PuCeBr₆ [C2/m, #12] by r²SCAN+rVV10 => effective density of valence states at 300 K 2.9e+21 per cm³, distance to the next valence band of its spin 0.33 eV, distance to the valence top of the other spin 1.93 eV
C12H12Cl4N2O2Pu [P-1] by r²SCAN+rVV10 => effective density of valence states at 300 K 8.1e+20 per cm³, distance to the next valence band of its spin 0.09 eV, distance to the valence top of the other spin 0.14 eV
VNaCs₂Cl₆ [Fm-3m, #225] by r²SCAN+U+rVV10 => effective density of valence states at 300 K 4e+20 per cm³, distance to the next valence band of its spin 0.04 eV, distance to the valence top of the other spin 0.79 eV
RbPuO₆Se [P1, #1] by r²SCAN => effective density of valence states at 300 K 2.8e+20 per cm³, distance to the next valence band of its spin 0.41 eV, distance to the valence top of the other spin 0.10 eV
CuB₂S₄O₁₆ [P-1, #2] by r²SCAN => effective density of valence states at 300 K 6.6e+20 per cm³, distance to the next valence band of its spin 0.46 eV, distance to the valence top of the other spin 0.43 eV
Na2PbUCl8 [P2/m] by r²SCAN+U => effective density of valence states at 300 K 1.1e+20 per cm³, distance to the next valence band of its spin 0.23 eV, distance to the valence top of the other spin 0.04 eV
KNa2Ni2O4 [P21/c] by r²SCAN+U => effective density of valence states at 300 K 9.1e+20 per cm³, distance to the next valence band of its spin 0.00 eV, distance to the valence top of the other spin 0.07 eV
AmCl5 [P-1] by r²SCAN+rVV10 => effective density of valence states at 300 K 8.3e+19 per cm³, distance to the next valence band of its spin 0.06 eV, distance to the valence top of the other spin 0.91 eV
FeRb₄S₄ [P4₂/nmc, #137] by r²SCAN+rVV10 => effective density of valence states at 300 K 2e+20 per cm³, distance to the next valence band of its spin 0.00 eV, distance to the valence top of the other spin 0.35 eV
Ni₅V₂O₁₂H₄ [C2/m, #12] by r²SCAN+U => effective density of valence states at 300 K 2.4e+20 per cm³, distance to the next valence band of its spin 0.07 eV, distance to the valence top of the other spin 0.38 eV
CrO₃H₃ [R-3, #148] by r²SCAN+U => effective density of valence states at 300 K 6.2e+20 per cm³, distance to the next valence band of its spin 0.00 eV, distance to the valence top of the other spin 1.44 eV
CoBaF₄ [I4/mcm, #140] by r²SCAN+U => effective density of valence states at 300 K 4.9e+20 per cm³, distance to the next valence band of its spin 0.13 eV, distance to the valence top of the other spin 0.36 eV
copper(II) hexafluoroantimonate [P-1, #2] by r²SCAN+rVV10 => effective density of valence states at 300 K 1.4e+21 per cm³, distance to the next valence band of its spin 0.81 eV
V₃CrO₈ [Cm, #8] by r²SCAN+U => effective density of valence states at 300 K 6.9e+20 per cm³, distance to the next valence band of its spin 0.71 eV, distance to the valence top of the other spin 2.40 eV
NpSr₂KCl₈ [Pmmm, #47] by r²SCAN+rVV10 => effective density of valence states at 300 K 5.4e+20 per cm³, distance to the next valence band of its spin 0.09 eV, distance to the valence top of the other spin 1.55 eV
vanadium(III) oxide hydroxide [Pnma, #62] by r²SCAN+U => effective density of valence states at 300 K 1.6e+20 per cm³, distance to the next valence band of its spin 0.00 eV, distance to the valence top of the other spin 2.63 eV